Calculated properties

Crystal & Space group & Theory & Result \\
\hline
orthorhombic strontium aluminum fluoride (SrAlF5) & P212121, no. 19 & r²SCAN & electron density of states mass 0.52 m_e; effective density of conduction states at 300 K 9.4e+18 per cm³; distance to the next conduction band 0.74 eV; hole mass 7.9 m_e; hole density of states mass 7.8 m_e; effective density of valence states at 300 K 5.4e+20 per cm³ \\
orthorhombic RaLa3Ni2O8 & Amm2, no. 38 & r2SCAN+U & electron density of states mass 1.2 m_e; effective density of conduction states at 300 K 3.1e+19 per cm³; distance to the next conduction band of its spin 3.15 eV; distance to the conduction bottom of the other spin 1.67 eV; hole mass 1.4 m_e; hole density of states mass 2.5 m_e \\
rhombohedral BaSrRu2O8 & R-3, no. 148 & r²SCAN & electron density of states mass 15 m_e; effective density of conduction states at 300 K 1.4e+21 per cm³; distance to the next conduction band of its spin 0.00 eV; hole mass 21 m_e; hole density of states mass 18 m_e; effective density of valence states at 300 K 2e+21 per cm³ \\
monoclinic GdBiI6 & C2, no. 5 & r2SCAN+rVV10 & electron density of states mass 31 m_e; effective density of conduction states at 300 K 4.4e+21 per cm³; distance to the next conduction band of its spin 0.00 eV; distance to the conduction bottom of the other spin 0.47 eV; hole mass 1.7 m_e; hole mass within layers 1.8 m_e \\
monoclinic Au2InGaO6 & C2/c, no. 15 & r²SCAN & electron density of states mass 2.6 m_e; effective density of conduction states at 300 K 1.1e+20 per cm³; distance to the next conduction band 0.00 eV; hole mass 2.2 m_e; hole density of states mass 7.2 m_e; effective density of valence states at 300 K 4.8e+20 per cm³ \\
monoclinic Mg3PdO2(BO3)2 & C2/m, no. 12 & r²SCAN & electron density of states mass 18 m_e; effective density of conduction states at 300 K 1.9e+21 per cm³; distance to the next conduction band 0.20 eV; hole mass 1.8 m_e; hole density of states mass 1.9 m_e; effective density of valence states at 300 K 6.6e+19 per cm³ \\
monoclinic LiUIBr4 & C2/m, no. 12 & r2SCAN+U & electron density of states mass 20 m_e; effective density of conduction states at 300 K 2.3e+21 per cm³; distance to the next conduction band of its spin 0.00 eV; hole mass 8.3 m_e; hole density of states mass 8.9 m_e; effective density of valence states at 300 K 6.7e+20 per cm³ \\
Li5SiP3 & Cc & r²SCAN & electron density of states mass 3.8 m_e; effective density of conduction states at 300 K 1.9e+20 per cm³; distance to the next conduction band 0.36 eV; hole mass 1.7 m_e; hole density of states mass 3.7 m_e; effective density of valence states at 300 K 1.8e+20 per cm³ \\
Ti9O17 & P-1 & r2SCAN+U & electron density of states mass 4.1 m_e; effective density of conduction states at 300 K 2.1e+20 per cm³; distance to the next conduction band of its spin 0.00 eV; hole density of states mass 16 m_e; effective density of valence states at 300 K 1.6e+21 per cm³; distance to the next valence band of its spin 0.03 eV \\
Ba4BiTe2Br & I4/mmm & r2SCAN+rVV10 & electron density of states mass 0.78 m_e; effective density of conduction states at 300 K 1.7e+19 per cm³; distance to the next conduction band 0.00 eV; hole mass 0.43 m_e; hole density of states mass 0.70 m_e; effective density of valence states at 300 K 1.5e+19 per cm³ \\
orthorhombic BaSrGe & Pnma, no. 62 & r²SCAN & electron density of states mass 0.23 m_e; effective density of conduction states at 300 K 2.7e+18 per cm³; distance to the next conduction band 0.57 eV; hole mass 0.26 m_e; hole density of states mass 0.47 m_e; effective density of valence states at 300 K 8.1e+18 per cm³ \\
monoclinic praseodymium niobate & - & r²SCAN & electron density of states mass 1.5 m_e; effective density of conduction states at 300 K 4.8e+19 per cm³; distance to the next conduction band 0.18 eV; hole mass 2.3 m_e; hole density of states mass 3.5 m_e; effective density of valence states at 300 K 1.6e+20 per cm³ \\